Computed values

## Rb4K2CdP2Te [R-3m]
HSE06, on r2SCAN's cells results
pressure coefficient dE_g/dp of the HSE06 bandgap: 146 meV per GPa
volume deformation potential aV of the HSE06 gap: -2.19 eV